Computed values

Crystal; System; Method; Remark; Result
amorphous-phase InGaZnO4; "O atom (bonded to 3 In and 1 Ga; 3.70 Å from the defect) at interstitial H (charge -1; as a hydroxyl; nearest metals Ga at 2.5 Å, Ga at 2.7 Å, In at 2.7 Å, Zn at 2.7 Å and Ga at 2.8 Å)"; r2SCAN meta-GGA; "not checked against measurements; a learned potential made the glass; it may ionize in a larger cell; metals trap two of the electrons, and in HSE06 such forms are almost never as stable as charge +1; includes a lasting rearrangement of the glass; without the cell's charged background, about 0.2 eV higher per unit of positive charge; with the core hole its sign may differ"; "initial-state contribution to the O 1s binding energy shift from the average over O atoms in the defect-free film 0.15 eV; initial-state O 1s core-level binding energy shift relative to the same atom in the defect-free structure -0.04 eV"
asymmetric 48° (-1 1 0 2)/(-1 1 0 0) grain boundary in hcp Ru; -; LAK + Landauer transport; "the same calculation in r2SCAN missed its lab check; may not be converged"; "area-specific resistance 0.570 fΩ m²; electron reflection coefficient R (mean), (-1 1 0 2) side incidence 52.3 %; electron reflection coefficient R (mean), (-1 1 0 0) side incidence 41.9 %; Landauer–Büttiker conductance per unit area 0.8260 ×10¹⁵ S/m²"